Calculated properties

## oxygen vacancy in amorphous Ga–Zn–O (Ga:Zn = 1:2), 156-atom sample no. 6
HSE06 results
remark: a learned potential made the glass; not checked against measurements
effective long-range hopping barrier with the deepest site as energy zero, charge +2: 1.16 eV

## isolated slab with 8 metal-atom layers built from bulk P42/nmc Hf₀.₅Zr₀.₅O₂ in the (112) orientation, indexed on a 3.6 × 3.6 × 5.2 Å cell, Hf and Zr in alternate planes, at +3% biaxial strain, bare
HSE06 on r2SCAN+rVV10 geometries results
remark: this method missed its lab check; it may have no barrier to the lower form; only metastable; the k-mesh can miss a band edge
IP (bulk VBM, average of both sides): 7.71 eV

## a single Cu adatom on Ta(110) with Au in a quarter of its top layer
RPBE results
remark: not checked against measurements; the added element's arrangement is assumed
lowest hopping diffusion barrier: 0.527 eV
barrier for replacement of a surface-layer atom by the adatom (exchange process): 0.716 eV

## a free-standing (0001) film of 6 cation layers cut from wurtzite (P63mc) AlN, 2×2 cell, with 3 × (Cl⁻ added on the positive face and H⁺ added on the negative face) per 33 Å² cell
PBEsol on r2SCAN+rVV10 geometries results
remark: not checked against measurements; sensitive to the arrangement of H
ΔE_vac (P+ surface minus P− surface): 4.27 eV

## bond-breaking step that turns adsorbed CH₂OH into adsorbed CHOH plus hydrogen adatom on N/Ti-terminated TiN(100)
harmonic transition-state theory on RPBE//rev-vdW-DF2 results
log10(k1/s⁻¹), forward step, T = 200 °C: -6.2
log10(k1/s⁻¹), forward step, T = 300 °C: -3.0
log10(k1/s⁻¹), forward step, T = 400 °C: -0.7
log10 kb (s⁻¹ per site, unit coverages) at 300 °C: 8.0

## amorphous WO₃ with 4.1 OH/nm² (model of the native oxide on W), reaction SiMe3(NMe2) → SiMe3* + NMe2* (SiMe3(NMe2) = (dimethylamino)trimethylsilane), 1.46 nm² cell
r2SCAN+rVV10 results
remark: one patch of a glass that a learned potential made
Si–O separation at the saddle point for the bond that forms: 1.82 Å
N–W separation at the saddle point for the bond that forms: 2.10 Å
dTS(Si–N) of the bond cleaved in the reaction: 2.34 Å
minimum possible magnitude of the transition state's imaginary frequency: 156 cm-1

## adsorbed SiC(CH₃)(NCH₃)₂ on Ir(111)
optB88-vdW//rev-vdW-DF2 results
remark: the same calculation in rev-vdW-DF2 missed its lab check
E_form using CH₄, NH₃, SiH₄ and H₂ gases as references: 3.92 eV

## thermal ALD of Ni2Si on Ni-terminated δ-Ni2Si(100) (axes b < a < c) from NiCl2, then SiH3CH3, doses: 10 Pa for 2 s then 100 Pa for 10 s, with 5 s purges
a mean-field microkinetic model on rev-vdW-DF2 (worse than guessing on published processes) results
remark: this model missed its lab check; growth from the precursor alone may be false; some by-products' volatility is assumed; saturation is unsure, as dense layers rebuild the surface; by-products leave only because the model's crowding weakens their binding; unlimited, CVD-like growth from an endless supply of gas, off the film's composition, with solid C favoured; the amount may depend on the film's assumed reach
net Ni GPC at 300 °C: 52 atoms/nm²
net Si GPC at 300 °C: 100 atoms/nm²
net Ni GPC at 400 °C: 60 atoms/nm²
net Si GPC at 400 °C: 120 atoms/nm²